formula; case; functional; remark; result
O vacancy with added H near the amorphous La2O3/amorphous SiO2 interface; distance from interface 1 into the amorphous La2O3: 0.5 Å; TASK; "one site in one model; a metastable level in HSE06; the glass itself may hold the carrier; the passivant doesn't stay bonded at the defect; includes a wider rearrangement of the stack; an unsure charge correction; the same calculation in HSE06 missed its lab check"; transition level above valence band of amorphous La2O3 (+2/+1) 0.83 eV
oxygen vacancy near the a-La2O3/a-HfO2 interface; d = 3.2 Å from interface 2 into a-HfO2, local coordination 3 × Hf; TASK; "one site in one model; not converged with the cell's size; a lower structure may be missing; the same calculation in HSE06 missed its lab check"; transition level above valence band of amorphous La2O3 (+2/0) 3.14 eV